Computed values

a-La$_2$O$_3$/a-SiO$_2$ interface with a nearby oxygen vacancy, 2.4 Å into the amorphous La2O3 from interface 1, total charge 0, reaction: the O vacancy + H2 → 2 H on its cations; RPBE (remark: one path at one site in one model; a doubtful saddle; no saddle lies above both ends; a lower spin state wasn't relaxed; not checked against measurements); energy at the top of the minimum-energy path relative to the unreacted neutral site and isolated H$_2$ 0.44 eV